DFT results

compound; symmetry; theory; net Bader charge of V on the site with 6 N nearest neighbors [e]; net Bader charge of N on the site with 6 V nearest neighbors [e]
vanadium(III) nitride; Fm-3m, No. 225; r²SCAN; 1.69; -1.69